{"formula": "CsSnBi(10-10)", "sg": "P6₃mc", "case": "7.9 Å thick film", "xc": "r²SCAN", "electron work function [eV]": 3.19}
{"formula": "HfSnS₂Te₂", "sg": "P2/m", "case": "2D sheet, 1-layer", "xc": "r2SCAN+D3(BJ)", "nearest-neighbor distance averaged over all atoms [angstrom]": 2.661, "geometric thickness (center to center of the outermost atoms) [angstrom]": 3.769, "unit-cell edge length a [angstrom]": 3.762, "lattice parameter b [angstrom]": 6.722}